First-principles data

- half-cell reaction [TeO2F3(OH)]²⁻(aq) + 2 H⁺(aq) + 2 e⁻ ⇌ [TeOF3(OH)]²⁻(aq) + H2O in water: DLPNO-CCSD(T)/CBS//B3LYP-D4 plus ωB97M-V/SMD solvation with no outer waters (remark: the same calculation in ωB97M-V/SMD missed its lab check; the method's mean absolute error on like measurements is 0.29 V) standard reduction potential vs SHE 0.95 V
- aqueous redox couple [PtCl2(OH)4]²⁻/[PtCl2(OH)2]²⁻, written as [PtCl2(OH)4]²⁻ + 2 H⁺ + 2 e⁻ ⇌ [PtCl2(OH)2]²⁻ + 2 H2O: LC-ωPBE-D3(BJ)/SMD//B3LYP-D4 with no outer waters (remark: the same calculation in ωB97M-V/SMD missed its lab check; the method's mean absolute error on like measurements is 0.44 V) standard reduction potential vs SHE 1.06 V
- 1−/2− redox pair of [WOF4(OH)] in aqueous solution: ωB97M-V/C-PCM//B3LYP-D4 with no outer waters and a literature proton hydration energy (remark: the same calculation in ωB97M-V/SMD missed its lab check) standard reduction potential vs SHE -0.59 V